Compound, Method, Remark, Electron barrier [eV], Hole barrier [eV]
Ni3Sn4 contact on β-Ga2O3(100), r²SCAN with HSE06 band edges, this method failed its lab check, 0.53, 3.66